Calculated properties

Task: estimate the PET-OMat-S (machine-learned potential) result for Ag replacing Pd (Ag(Pd)) (13-fold site) in Pd3B (space group Pnma, No. 62) (on 1 of 24 sublattice sites).
Answer: ΔE_sub 0.7 eV

Q: What does DFT-r2SCAN give for Hf2Zr3Ti5Zn10 (space group I4mm, No. 107)?
A: The V/N is 17 Å3/atom.

Task: estimate the DFT-r2SCAN result for Lu replacing Ca (Lu(Ca)) in cubic CaSiO3 perovskite (on 1 of 8 sublattice sites) (remark: doubtful).
Answer: total magnetization of the cell 0.042 μB and maximum spin magnetic moment on a single atom 0.006 μB

Task: estimate the SOGGA result for the (11-20) surface of Co2Pd3Ni2 (space group R3m) (6.5 Å film).
Answer: electronic density of states near the Fermi level (within about 0.2 eV) 1.282 states/eV per atom, spin polarisation in the vicinity of the Fermi level -70.37 % and maximum spin magnetic moment on a single atom 2.060 μB

Task: estimate the DFT-HSE06 result for CdZnTe2 (space group P1, No. 1).
Answer: calculated max. energy gap near EF 1.800 eV and calculated HOMO-LUMO gap 1.800 eV

Task: estimate the DFT (LDA) result for WAs (space group I41md, No. 109).
Answer: electronic density of states near the Fermi level (within about 0.2 eV) 0.652 states/eV per atom and mean Fermi speed 3.982 10⁵ m/s

Q: What does DFT-PBEsol give for Ge replacing Al (Ge(Al)) (site 4 of 4) in TiNb2Al9 (space group Fmmm, No. 69) (on 1 of 27 sublattice sites)?
A: The electronic density of states near the Fermi level (within about 0.4 eV) is 0.262 states/eV per atom.

Q: What does DFT-PBEsol give for a neutral C vacancy defect (Vac(C)) (next to 2 Ta and 4 Ti) in TaTi3C4 (space group Cmmm, No. 65) (32 atoms per supercell, pure elements as reference)?
A: The E_f is 0.8 eV.